Calculated properties

Fddd Sc2Te3(001) grown on Pnnm CaCl2(110) by r2SCAN+rVV10 => interface separation energy 0.45 J m⁻², shortest nearest-neighbor distance across the interface 2.58 Å, potential step due to the interface dipole -0.17 eV
largely disordered CuZr–ZrO2 interface, with 4.5 O/nm² at the interface by DFT-r2SCAN (remark: a learned potential made the glass; this method failed its lab check) => eWF 3.511 eV
Pd/GaN junction, Pd(001) on GaN(0001), with Te_N at the interface, 1.42×10¹⁴ per cm² by DFT-HSE06 (remark: an idealized interface; the same calculation in r2SCAN failed its lab check on Si and Ge) => energy for N-site substitution in the GaN interior with respect to the main interfacial site 3.64 eV, ΔE vs. main interface site (N site, GaN atomic layer 4) 2.40 eV, energy change on moving the impurity from the main interface site to the N site in the second atomic layer of GaN -0.03 eV
Ga on InP(110) by DFT-r2SCAN => γ_int 0.52 J m⁻²
Hf on top of Si(001) by DFT-r2SCAN => γ_int -1.10 J m⁻²
F-43m BeTe(110) grown on I-42d CdSiAs2(110), fit 3 by r2SCAN+rVV10 => interface separation work (W_sep) 0.41 J m⁻², distance between the closest film and substrate atoms 2.20 Å, interface dipole barrier -0.07 eV
P21 HfZrO4(10-2) grown on P-6m2 WC(11-20) by r2SCAN+rVV10 (remark: an idealized interface; this method failed its lab check) => inverse interface capacitance with both electronic and lattice screening 0.7 m²/F, extra SiO₂-equivalent thickness with electronic and lattice screening 0.2 Å
Y(0001) deposited on CaF2(111) by r2SCAN+rVV10 with HSE06 band edges => n-type Schottky barrier height 1.83 eV
R-3m PdCoO2(0001) grown on P-3m1 Ge2Sb2Te5(0001) by r2SCAN+rVV10 (remark: this method failed a lab check: work of separation) => interface separation energy 2.49 J m⁻²
I-42m Cu2CdSiTe4(001)/P-4m2 InGaSb2(001) [zincblende (100)] by r2SCAN+rVV10 with HSE06 band edges => valence-band offset (Cu2CdSiTe4 minus InGaSb2) -1.12 eV, conduction-band offset (Cu2CdSiTe4 minus InGaSb2) -0.10 eV
Cmcm TlI(001) grown on Fm-3m LaP(100) by r2SCAN+rVV10 => interface separation energy 0.56 J m⁻², shortest nearest-neighbor distance across the interface 3.05 Å, potential step due to the interface dipole 0.53 eV
In(101) deposited on 4H-structured SiC(10−10) by r2SCAN+rVV10 (remark: this method failed its lab check) => work of interfacial separation per unit area 2.18 J m⁻², min(W_sep, 2γ_metal) 1.03 J m⁻², wetting angle θ 0 deg [measured: In on SiC: work of adhesion 0.175 J/m² (1073 K, liquid metal)]